Calculated properties

| compound | space group | system | theory | remark | result | experiment |
|---|---|---|---|---|---|---|
| LaCu2GaGe | I4mm, #107 | neutral V_Cu, cell size N_atoms = 25 | r²SCAN | - | mean radial displacement of the defect's first coordination shell (positive outward) -0.006 Å; maximum host-atom displacement 0.108 Å | - |
| Cs2K2NiO4 | Cm, #8 | - | PET-OMat-S (machine-learned potential) | - | vt (polycrystal) 1.569 km s⁻¹; elastic-constant Debye temperature TD 183.9 K | - |
| (10-10) LiSnS2 surface | R-3m, #166 | 5.4 Å thick film | r2SCAN+D3(BJ)-ATM | - | computed energy gap 0.00 eV | - |
| TiAuTl | F-43m, #216 | - | HSE | - | computed energy gap 0.57 eV | - |
| (010) PdNiSn4 surface | P21/c, #14 | 7.0 Å thick film | HSE | doubtful: it includes the strain energy of another functional's geometry | specific surface energy 0.60 J/m2 | - |
| ordered Si0.5Ge0.5 | Imm2, #44 | neutral Si_Ge (next to 3 Ge and 1 Si), cell size N_atoms = 32 | GGA-PBEsol | - | computed max. energy gap near EF 0.386 eV; computed HOMO-LUMO gap 0.386 eV | Si0.5Ge0.5 (alloy, amorphous): optical gap = 1.43 eV (film, hydrogenated a-Si,Ge:H, about 50 at.% Ge, magnetron sputtered, Tauc plot) |
| LaZn3Si | Fmm2, #42 | - | MACE-MPA-0 (machine-learned potential) | - | compression modulus 75 GPa | - |
| 1T-VS2 | P-3m1 | W substituting for V, 1 in 9 | r2SCAN+D3(BJ) | - | average DOS within approximately ±0.4 eV of the Fermi level 0.502 states/eV per atom; spin polarization ratio near the Fermi energy 40.01 %; net spin magnetization integrated over the cell 4.446 μ_B; maximum site-projected spin moment 0.779 μ_B | - |
| NbWMo2 | F-43m | (110) surface, 9.0 Å film | GGA-PBEsol | - | specific surface energy 3.10 J/m2 | - |
| ThNAt | P4/nmm, #129 | sheet, 2 monolayers | r2SCAN+D3(BJ) | - | direction-averaged hole mass mh (harmonic mean) 0.385 m_e | - |
| ordered Ga0.5Al0.5As0.25Sb0.75 | Pmm2, #25 | neutral Sb_As, cell size N_atoms = 32 | r²SCAN | - | computed max. energy gap near EF 0.611 eV; computed HOMO-LUMO gap 0.611 eV | - |
| Pb4CdS5 | Immm, #71 | - | GGA-PBEsol | - | compression modulus 62 GPa | - |
| (11-20) KAcSeTe surface | R3m, #160 | 7.0 Å thick film | HSE12 | - | ionization energy 4.66 eV | - |
| (001) La2In surface | Pnma, #62 | 14.6 Å thick film | r²SCAN | - | average DOS within approximately ±0.2 eV of the Fermi level 1.109 states/eV per atom | - |
| Ag3GeS4 | I-42m, #121 | Cl_S, 1 of 16 replaced | HSE | - | average DOS within approximately ±0.4 eV of the Fermi level 0.450 states/eV per atom | - |
| V7Ru | Im-3m, #229 | Nb_V (next to 8 V), 1 of 28 replaced | r2SCAN+rVV10 | - | average DOS within approximately ±0.4 eV of the Fermi level 1.241 states/eV per atom | - |